bare Ge(001)-2×1 surface, reaction Si3H8(g) → SiH(SiH3)2* + H* (dissociative adsorption) at neighbouring atoms of two dimers in one row (bare Ge and bare Ge), 2.56 nm² cell
functional: transition-state theory on rev-vdW-DF2//r2SCAN+rVV10
remark: r2SCAN+rVV10 missed its lab check on barriers
lg(r/s⁻¹) per free surface site, gas → TS, 1 Torr, 300 °C: 0.4
lg(r/s⁻¹) per free surface site, gas → TS, 1 Torr, 400 °C: 0.4
lg(r/s⁻¹) per free surface site, gas → TS, 1 Torr, 500 °C: 0.4
log10 of the surface reaction rate constant in s⁻¹, starting from the adsorbed state, at 300 °C: 7.6
log10 of the surface reaction rate constant in s⁻¹, starting from the adsorbed state, at 400 °C: 8.3
log10 of the surface reaction rate constant in s⁻¹, starting from the adsorbed state, at 500 °C: 8.8